DFT results

Task: estimate the MACE-MPA-0 (machine-learned potential) result for ErPt<sub>5</sub> (space group P6/mmm) (-2.4% strain applied along the [11-20] axis).
Answer: strain energy E<sub>s</sub> 6.721 meV/atom and tension-positive uniaxial stress -5.070 GPa

Task: estimate the LDA result for 2H-SnS<sub>2</sub> (under biaxial strain of +1.6% in the (0001) plane, other dimensions fixed).
Answer: directionally averaged hole effective mass (harmonic mean) 0.402 m₀, strain energy E<sub>s</sub> 5.555 meV/atom and average in-plane stress (tensile positive) 2.514 GPa

Q: What does r2SCAN give for Hf2ZrVO8 (space group Cmmm)?
A: The E<sub>form</sub> is -3.50 eV atom⁻¹.

Q: What does SevenNet-0 (machine-learned potential) give for Mg2SnSe3 (space group P-3m1)?
A: The lowest zone-center optical phonon frequency (negative if imaginary) is 37.34 cm⁻¹.

Task: estimate the PBEsol result for HgO (space group P6<sub>3</sub>mc).
Answer: lowest zone-center optical phonon frequency (negative if imaginary) 33.52 cm⁻¹

Task: estimate the r2SCAN result for Ti<sub>3</sub>NbAl<sub>2</sub>C<sub>2</sub> (space group P-6m2) (remark: doubtful: it includes the strain energy of another functional's geometry).
Answer: configurational energy (P3m1 ordering taken as zero) -0.016 meV/atom

Q: What does PBE give for Pb<sub>2</sub>ZrSnO<sub>6</sub> (space group P4/mmm) (remark: doubtful)?
A: The directionally averaged hole effective mass (harmonic mean) is 1.633 m₀.

Q: What does r2SCAN give for In<sub>5</sub>Al<sub>3</sub>N<sub>8</sub> (space group C2/m) (C2/m configuration, 50% heteroatomic pairs)?
A: The calculated minimum vertical band gap is 1.821 eV.

Q: What does PBE give for BaFe2HfO6 (space group R3) (remark: without LO-TO splitting)?
A: The highest phonon wavenumber at q = 0 (without LO–TO splitting) is 619 cm⁻¹.

Q: What does PBE+U give for CuNi2P2O8 (space group P21/c)?
A: The unit cell dimension a is 4.735 angstrom, the cell parameter along the b axis is 9.583 angstrom, the c-axis lattice parameter is 7.992 angstrom and the ∠(a, c) of the conventional cell is 125.8 °.

Task: estimate the LAK result for CaAl2PbO6 (space group P4/mmm) (at 1.5 GPa).
Answer: N(E) within ~0.2 eV of E<sub>F</sub> 0.537 states/eV per atom

Task: estimate the PBEsol result for Zr<sub>2</sub>CN (space group P4/mmm).
Answer: N(E) within ~0.2 eV of E<sub>F</sub> 0.250 states/eV per atom and Fermi velocity averaged over the Fermi surface 8.052 10⁵ m/s

Task: estimate the PET-MAD-S 1.6 (machine-learned potential) result for Al5P3As2 (space group R3m) (+4.5% biaxial strain in the (0001) plane).
Answer: strain energy E<sub>s</sub> 42.86 meV/atom and average in-plane stress (tensile positive) 6.676 GPa

Q: What does r2SCAN give for Mg<sub>2</sub>SnGeO<sub>6</sub> (space group R3) (+1.6% strain applied along the [1-100] axis)?
A: The calculated minimum vertical band gap is 3.940 eV.

Q: What does PBE give for KScTi<sub>2</sub>O<sub>6</sub> (space group P4/mmm)?
A: The calculated minimum vertical band gap is 1.839 eV.

Q: What does PBEsol give for Rb<sub>2</sub>AgInBr<sub>6</sub> (space group Fm-3m) (biaxially strained by +2.4% in the (001) plane)?
A: The V/N is 33.0 Å³ per atom.